DFT results

| crystal | symmetry | system | functional | remark | result |
|---|---|---|---|---|---|
| Na6Mn2AlO3F7 | P3m1 | - | r²SCAN+U | - | G 20 GPa; Young's modulus E 55 GPa |
| CoV2O5 | C2/c | - | r²SCAN+U | not an altermagnet | maximum spin polarization of the current over all directions 0.00 %; maximum altermagnetic spin splitting 0.00 eV; average AM spin splitting 0.000 eV |
| V2FeIr | P4/mmm | - | DFT-r2SCAN | - | highest magnetic moment on any atom 2.30 μB; net magnetization 0.11 T; magnitude of the spin polarisation of the Fermi-level density of states 31 % |
| BaCrHfO6 | Pc | - | DFT-r2SCAN | - | crystallographic density Dx 6.10 g/cc; decomposition energy ΔEd (compound minus competing phases) 70 meV/atom; cohesive energy 6.13 eV atom⁻¹ |
| K3NaAg4(NO3)4F4 | Pm | (100) surface | DFT-r2SCAN | - | surface energy γ 0.25 J/m2 |
| GeV2O7 | Pnma | - | r²SCAN+rVV10 | - | net magnetization 0.00 Bohr magnetons per atom |
| Ni3Fe2CrO7F | Imma | - | r²SCAN+U | - | formation energy from the elements -1.70 eV atom⁻¹ |
| SrAcFeTaO6 | P-1 | - | r²SCAN+U | - | calculated band gap Eg 2.49 eV |